Calculated properties

crystal & symmetry & case & method & remark & result \\
\hline
lithium hexafluorostannate (Li$_2$SnF$_6$) & No. 136 & hole carriers & r2SCAN + SOC & - & S (900 K, doping 1e+18 cm⁻³) 810 μV/K; S (900 K, doping 1e+19 cm⁻³) 612 μV/K; S (900 K, doping 1e+20 cm⁻³) 414 μV/K; S (900 K, doping 1e+21 cm⁻³) 224 μV/K \\
Ag2SiS3 & P21/c & electrons & r2SCAN + SOC & - & S (900 K, doping 1e+18 cm⁻³) -476 μV/K; S (900 K, doping 1e+19 cm⁻³) -282 μV/K; S (900 K, doping 1e+20 cm⁻³) -120 μV/K \\
potassium hexafluoroarsenate (KAsF$_6$) & No. 148 & hole carriers & HSE06 + SOC & The holes are so heavy that they may hop rather than move in bands, which the calculation assumes & S (900 K, doping 1e+18 cm⁻³) 916 μV/K; S (900 K, doping 1e+19 cm⁻³) 718 μV/K; S (900 K, doping 1e+20 cm⁻³) 520 μV/K; S (900 K, doping 1e+21 cm⁻³) 322 μV/K \\
Al$_2$Cu$_2$Te$_3$S & No. 5 & hole carriers & HSE06 + SOC & - & S (900 K, doping 1e+18 cm⁻³) 658 μV/K; S (900 K, doping 1e+19 cm⁻³) 462 μV/K; S (900 K, doping 1e+20 cm⁻³) 278 μV/K; S (900 K, doping 1e+21 cm⁻³) 137 μV/K \\
half-Heusler BiNiHo & - & hole carriers & DFT-HSE06 & - & S (900 K, doping 1e+18 cm⁻³) 44 μV/K; S (900 K, doping 1e+19 cm⁻³) 95 μV/K; S (900 K, doping 1e+20 cm⁻³) 173 μV/K; S (900 K, doping 1e+21 cm⁻³) 63 μV/K \\
thallium hexachloroplatinate & Fm-3m & free carriers (electrons) & r2SCAN + SOC & - & S (900 K, doping 1e+18 cm⁻³) -678 μV/K; S (900 K, doping 1e+19 cm⁻³) -480 μV/K; S (900 K, doping 1e+20 cm⁻³) -284 μV/K; S (900 K, doping 1e+21 cm⁻³) -108 μV/K \\
Re$_2$BiO$_6$ & No. 15 & electron carriers & HSE06 + SOC & - & S (900 K, doping 1e+18 cm⁻³) -8 μV/K; S (900 K, doping 1e+19 cm⁻³) -8 μV/K; S (900 K, doping 1e+20 cm⁻³) -7 μV/K; S (900 K, doping 1e+21 cm⁻³) -1 μV/K \\
La3ONS2 & C2/m & electrons & HSE06 + SOC & - & S (900 K, doping 1e+18 cm⁻³) -683 μV/K; S (900 K, doping 1e+19 cm⁻³) -485 μV/K; S (900 K, doping 1e+20 cm⁻³) -290 μV/K; S (900 K, doping 1e+21 cm⁻³) -121 μV/K \\
BaH2 & Pnma & holes & HSE06 + SOC & - & S (900 K, doping 1e+18 cm⁻³) 725 μV/K; S (900 K, doping 1e+19 cm⁻³) 527 μV/K; S (900 K, doping 1e+20 cm⁻³) 330 μV/K; S (900 K, doping 1e+21 cm⁻³) 143 μV/K \\
Hf$_2$Ba$_3$Se$_7$ & No. 139 & hole carriers & HSE06 + SOC & - & S (900 K, doping 1e+18 cm⁻³) 221 μV/K; S (900 K, doping 1e+19 cm⁻³) 522 μV/K; S (900 K, doping 1e+20 cm⁻³) 338 μV/K; S (900 K, doping 1e+21 cm⁻³) 175 μV/K \\
Zn3P2S8 & P-4n2 & electrons & HSE06 + SOC & - & S (900 K, doping 1e+18 cm⁻³) -666 μV/K; S (900 K, doping 1e+19 cm⁻³) -468 μV/K; S (900 K, doping 1e+20 cm⁻³) -272 μV/K; S (900 K, doping 1e+21 cm⁻³) -106 μV/K \\
CeTi2O6 & C2/c & holes & r2SCAN + SOC & - & S (900 K, doping 1e+18 cm⁻³) 854 μV/K; S (900 K, doping 1e+19 cm⁻³) 657 μV/K; S (900 K, doping 1e+20 cm⁻³) 459 μV/K; S (900 K, doping 1e+21 cm⁻³) 263 μV/K \\
La$_2$CaS$_2$F$_4$ & No. 139 & electron carriers & r2SCAN + SOC & - & S (900 K, doping 1e+18 cm⁻³) -586 μV/K; S (900 K, doping 1e+19 cm⁻³) -388 μV/K; S (900 K, doping 1e+20 cm⁻³) -194 μV/K \\
SrBi2O6 & P-31m & holes & r2SCAN + SOC & The holes are so heavy that they may hop rather than move in bands, which the calculation assumes & S (900 K, doping 1e+18 cm⁻³) 891 μV/K; S (900 K, doping 1e+19 cm⁻³) 693 μV/K; S (900 K, doping 1e+20 cm⁻³) 495 μV/K; S (900 K, doping 1e+21 cm⁻³) 298 μV/K \\
Cd2SnSiAs4 & I-4 & electrons & HSE06 + SOC & - & S (900 K, doping 1e+18 cm⁻³) -301 μV/K; S (900 K, doping 1e+19 cm⁻³) -136 μV/K \\
defect chalcopyrite zinc gallium selenide & - & hole carriers & r2SCAN + SOC & - & S (900 K, doping 1e+18 cm⁻³) 714 μV/K; S (900 K, doping 1e+19 cm⁻³) 516 μV/K; S (900 K, doping 1e+20 cm⁻³) 322 μV/K; S (900 K, doping 1e+21 cm⁻³) 152 μV/K \\